Simulation summary

At the rev-vdW-DF2 level, the activated complex for nitrogen diffusion into the (111) face of platinum (10.6 nitrogen adatoms per square nanometer (5 per cell), all left on the surface but the most weakly bound, which is between its best surface site and its best buried site no deeper than 2.15 Å) shows a N z-coordinate relative to the top atoms of the clean slab (positive towards vacuum) of 0.06 Å, a N–Pt nearest-neighbour distance of 1.91 Å, a distance from N to its nearest N neighbor in the adlayer of 2.64 Å and a QTAIM charge of N of -0.63 e.